First-principles data

Within DFT-r2SCAN, orthorhombic Cs2 Ni1 O3 (Cmcm) is found to have a maximum magnetic moment on an individual atom of 1.97 Bohr magnetons, a magnetization of 0.00 T and a min(E_non-FM) − EFM of -1 meV per magnetic atom.